At the r2SCAN+rVV10 level, Fm-3m Pd(110) on I4_1/amd TbPO4(100) (remark: this method failed a lab check: work of separation) shows a work of separation of 0.966 J/m².
At the HSE06 with spin–orbit coupling level, In0.375Ga0.625As0.5625Sb0.4375/InAs0.9375Sb0.0625 on InAs0.9375Sb0.0625(110) shows an electron barrier from the first layer into the second of -0.260 eV, a hole barrier from the first layer into the second of 0.312 eV, a calculated first layer's gap of 0.155 eV and a calculated second layer's gap of 0.207 eV.
According to r2SCAN+rVV10 with HSE06 band edges, the P-3m1 Sb2Te(0001)/P6_322 BaAl2O4(0001) interface (remark: this method failed a lab check: a barrier's change between two metals on one substrate) has an electron barrier of 3.22 eV and a hole barrier of 2.42 eV.
At the HSE06 with spin–orbit coupling level, Zn0.375Cd0.625Se/Hg0.4375Mg0.5625S0.1875Se0.8125 on InP(001) shows an electron barrier from the first layer into the second of -0.158 eV, a hole barrier from the first layer into the second of 0.160 eV, a calculated first layer's gap of 1.62 eV and a calculated second layer's gap of 1.62 eV.